KH2PO3Te (space group Cm) | MACE-MPA-0 (machine-learned potential) | compression modulus 20 GPa
P (space group R-3m), C2/m symmetry prior to optimization | rev-vdW-DF2 | electronic density of states near the Fermi level (within about 0.2 eV) 0.149 states/eV per atom | energy relative to the R-3m phase 0.00 meV atom⁻¹
Sc5SiTe4 (space group I4/m), +3% biaxial strain in the (001) plane | PBEsol | volume 24.8 Å3/atom
BeHg3CdSe5 (space group Imm2) | HSE06 | computed min. direct gap 0.682 eV